## WPt5 (P-62m), at 3 GPa
LDA results
D(E) averaged from about 0.2 eV below to about 0.2 eV above EF: 1.044 states/eV per atom

## intermetallic ZrRh2Pd (No. 123), on the lattice of TiRh2Pd
PBEsol results
D(E) averaged from about 0.2 eV below to about 0.2 eV above EF: 0.798 states/eV per atom
average Fermi velocity: 4.267 10⁵ m/s
directionally averaged bare plasma frequency: 5.866 eV
unscreened plasma energy in the basal plane: 5.949 eV
c-axis unscreened plasma energy: 5.695 eV
direction-averaged ρλ: 7.626 10⁻¹⁶ Ω m²

## MoGeC2 (P3m1), on the lattice of MoSiC2
PBEsol results
D(E) averaged from about 0.2 eV below to about 0.2 eV above EF: 0.382 states/eV per atom

## calcium lanthanum indium nitride CaLa2InN (No. 123)
r2SCAN+SOC results
D(E) averaged from about 0.2 eV below to about 0.2 eV above EF: 0.341 states/eV per atom

## ZrNi2As2 (P-3m1)
PBEsol results
D(E) averaged from about 0.2 eV below to about 0.2 eV above EF: 0.660 states/eV per atom
elastic stiffness constant C11: 233.8 GPa
elastic stiffness constant C12: 110.8 GPa
elastic stiffness constant C13: 118.2 GPa
elastic stiffness constant C33: 205.0 GPa
elastic stiffness constant C44: -4.98 GPa

## intermetallic HfTaW (No. 74)
r2SCAN results
D(E) averaged from about 0.2 eV below to about 0.2 eV above EF: 1.165 states/eV per atom
directionally averaged bare plasma frequency: 4.436 eV
direction-averaged ρλ: 9.830 10⁻¹⁶ Ω m²

## lanthanum rhodium aluminum silicide La2Rh2AlSi (No. 99), on the lattice of La2Co2AlSi
PBEsol results
D(E) averaged from about 0.2 eV below to about 0.2 eV above EF: 0.442 states/eV per atom

## intermetallic TiNb2Mo3 (No. 35), +3.6% biaxial strain in the (100) plane
LDA (VWN) results
D(E) averaged from about 0.2 eV below to about 0.2 eV above EF: 1.086 states/eV per atom

## intermetallic NiZn8 (No. 139)
PBEsol results
D(E) averaged from about 0.2 eV below to about 0.2 eV above EF: 0.276 states/eV per atom

## Pd3In (Pm-3m), +2% uniaxial strain along [001]
HSE06 results
D(E) averaged from about 0.2 eV below to about 0.2 eV above EF: 0.453 states/eV per atom
average Fermi velocity: 5.687 10⁵ m/s
strain energy: 0.793 meV/atom
tension-positive uniaxial stress: 0.754 GPa

## YbNi2Si2 (I4/mmm), +1.5% biaxial strain in the (100) plane
OFR2 results
D(E) averaged from about 0.2 eV below to about 0.2 eV above EF: 0.591 states/eV per atom
strain energy: 4.566 meV/atom
mean in-plane stress σ∥ (positive = tensile): 3.373 GPa

## intermetallic Au2PdCuIn2 (No. 5)
AM05 results
D(E) averaged from about 0.2 eV below to about 0.2 eV above EF: 0.414 states/eV per atom

## δ-Pd2Al3 (P-3m1), -1% biaxial strain in the (11-20) plane
SCAN results
D(E) averaged from about 0.2 eV below to about 0.2 eV above EF: 0.214 states/eV per atom
strain energy: 3.024 meV/atom
mean in-plane stress σ∥ (positive = tensile): -3.055 GPa

## intermetallic WCo3Al2 (No. 123), +1.5% biaxial strain in the (001) plane, other dimensions held
PBEsol results
D(E) averaged from about 0.2 eV below to about 0.2 eV above EF: 0.502 states/eV per atom
strain energy: 8.743 meV/atom
mean in-plane stress σ∥ (positive = tensile): 7.630 GPa

## hafnium titanium selenide HfTiSe4 (No. 10), -1% biaxial strain in the (100) plane
optB88-vdW results
D(E) averaged from about 0.2 eV below to about 0.2 eV above EF: 0.189 states/eV per atom
strain energy: 2.020 meV/atom
mean in-plane stress σ∥ (positive = tensile): -1.327 GPa

## intermetallic Zr4PdLi (No. 123)
optB88-vdW results
D(E) averaged from about 0.2 eV below to about 0.2 eV above EF: 0.609 states/eV per atom

## intermetallic Sr2OsGa (No. 160)
r2SCAN results
D(E) averaged from about 0.2 eV below to about 0.2 eV above EF: 0.705 states/eV per atom
directionally averaged bare plasma frequency: 3.274 eV
unscreened plasma energy in the basal plane: 3.369 eV
c-axis unscreened plasma energy: 3.076 eV
direction-averaged ρλ: 20.94 10⁻¹⁶ Ω m²
basal-plane ρλ: 21.17 10⁻¹⁶ Ω m²

## Pb2Se6Te (No. 12)
OFR2 results
remark: doubtful
D(E) averaged from about 0.2 eV below to about 0.2 eV above EF: 0.181 states/eV per atom

## AsBaSb (No. 156)
HSE06 results
D(E) averaged from about 0.2 eV below to about 0.2 eV above EF: 0.163 states/eV per atom

## intermetallic Ba2Y2LiAg3 (No. 107), -1% uniaxial strain along [001]
PBEsol results
D(E) averaged from about 0.2 eV below to about 0.2 eV above EF: 0.880 states/eV per atom
strain energy: 0.356 meV/atom
tension-positive uniaxial stress: -0.415 GPa

## intermetallic Nb2IrCu (No. 123)
HSE06 results
D(E) averaged from about 0.2 eV below to about 0.2 eV above EF: 0.771 states/eV per atom

## YNiNS (R-3m)
rVV10 results
D(E) averaged from about 0.2 eV below to about 0.2 eV above EF: 0.603 states/eV per atom

## zirconium zinc germanide ZrZn2Ge (No. 123)
LDA (VWN) results
D(E) averaged from about 0.2 eV below to about 0.2 eV above EF: 0.330 states/eV per atom
average Fermi velocity: 7.084 10⁵ m/s

## intermetallic Ta2CrIr (No. 123)
HSEsol results
D(E) averaged from about 0.2 eV below to about 0.2 eV above EF: 0.497 states/eV per atom
average Fermi velocity: 4.350 10⁵ m/s